{"formula": "MgBi₂Te₄", "sg": "R3̄m, No. 166", "case": "temperature: 900, bands: hse06", "xc": "Boltzmann transport with scattering in proportion to the density of states (r²SCAN's bands fitted to HSE06's, with spin-orbit coupling)", "Seebeck coefficient α (no doping, 900 K, 1/τ ∝ DOS) [μV K⁻¹]": -113}
{"formula": "SnGa₄Sb₂Te", "sg": "I4̄2m, No. 121", "case": "temperature: 900, bands: hse06", "xc": "Boltzmann transport with scattering in proportion to the density of states (r²SCAN's bands fitted to HSE06's, with spin-orbit coupling)", "Seebeck coefficient α (no doping, 900 K, 1/τ ∝ DOS) [μV K⁻¹]": -342}
{"formula": "Sr2Cu2ZrS5", "sg": "C2/m", "case": "temperature: 900, bands: hse06", "xc": "Boltzmann transport with scattering in proportion to the density of states (r²SCAN's bands fitted to HSE06's, with spin-orbit coupling)", "Seebeck coefficient α (no doping, 900 K, 1/τ ∝ DOS) [μV K⁻¹]": -304}
{"formula": "SnSr₂", "sg": "Pnma, No. 62", "case": "temperature: 900, bands: hse06", "xc": "Boltzmann transport with scattering in proportion to the density of states (r²SCAN's bands fitted to HSE06's, with spin-orbit coupling)", "Seebeck coefficient α (no doping, 900 K, 1/τ ∝ DOS) [μV K⁻¹]": -261}